Calculated properties

DFT (r2SCAN) predicts that KCrSn3O8 (space group Cm) has a maximum spin magnetic moment on a single atom of 2.900 μ_B. hybrid DFT (HSE06) gives HfSi3C4 (space group P3m1) (P = 6 GPa) a calculated E_g^dir of 1.569 eV.